* tetragonal NiAg2SnTe4 in I-42m: r2SCAN formation energy per atom -0.11 eV per atom